Calculated properties

orthorhombic Cl4 K2 Zn1 (Pnma, #62) by r2SCAN+rVV10 => density 2.47 g/cm³
Pb2MnV2O8(OH) (P21/m) by r2SCAN+U => mean Bader basin volume (Pb) 20.7 Å³, mean Bader basin volume (Mn) 7.8 Å³, mean Bader basin volume (V) 7.4 Å³, mean Bader basin volume (O) 14.3 Å³, mean Bader basin volume (H) 1.4 Å³
orthorhombic Rh1 V4 W3 (Pmmm, #47) by r²SCAN => electrons per atom (filled shells, V 3d) 3.9, band centre from the Fermi level (filled shells, V 3d) -2.08 eV, electrons per atom (filled shells, W 5d) 5.1, band centre from the Fermi level (filled shells, W 5d) -2.49 eV, electrons per atom (filled shells, Rh 4d) 8.2, band centre from the Fermi level (filled shells, Rh 4d) -3.73 eV
monoclinic Ga6 Mg2 Pd1 (C2/m, #12) by r²SCAN => quadrupole coupling size (Pd) 37.2 MHz, highest NQR line (Pd) 11.1 MHz
trigonal Bi2 Cu9 O36 Ti12 (P-3, #147) by r2SCAN+U => net moment 0.00 μB/atom
tetragonal Hf3 Mg1 Pd12 (P4/mmm, #123) by r²SCAN => reflectance (450 nm) 64 %, reflectance (550 nm) 60 %, reflectance (633 nm) 56 %, reflectance (650 nm) 55 %
tetragonal Cu1 Lu1 Sb2 (P4/nmm, #129) by r²SCAN => colour CIELAB (L*) 75, colour CIELAB (a*) 3, colour CIELAB (b*) -2, colour CIELAB (C*) 3
rhombohedral Ca1 N8 Na4 U3 (R-3m, #166) by r²SCAN => nearest neighbours (U–N) 2.16 Å, nearest neighbours (Ca–N) 2.44 Å, nearest neighbours (Na–N) 2.52 Å
monoclinic O6 Os1 Rb5 (C2/m, #12) by r²SCAN => sizes of spin moments (with spin-orbit coupling, Os) 0.38 μB, net spin moment (with spin-orbit coupling) 0.93 μB per formula unit
Mn3Fe4V6O24 (P-1) by r2SCAN+U shifted to the HSE06 gap => computed onset above band gap 0.13 eV, onset of direct absorption at 10 per μm 3.48 eV, direct absorption at 589 nm 0.00 per μm, efficiency of an ideal solar cell 0.5 μm thick by direct absorption 13.5 %
Cr3(P2O7)2 (P21/c) by r2SCAN+U => electrons per atom (filled shells, Cr 3d) 4.1, band centre from the Fermi level (filled shells, Cr 3d) -3.78 eV, electrons per atom (filled shells, P 3p) 1.0, band centre from the Fermi level (filled shells, P 3p) -8.09 eV, electrons per atom (filled shells, O 2p) 4.8, band centre from the Fermi level (filled shells, O 2p) -5.91 eV
monoclinic Cu10 Zn1 (C2/m, #12) by r²SCAN => absorption of a small sphere in water (400 to 700 nm) 29 μm²/μm³, absorption of a small sphere in water (700 to 1350 nm) 0.70 μm²/μm³